Ti2In (space group P63/mmc); r2SCAN+D3(BJ); volume per atom 18.0 A^3/atom
Ag$_{2}$CaPbBr$_{6}$ (space group R3); DFT (LDA) (remark: doubtful); m$_{h}$* (harmonic average over directions) 1.189 m0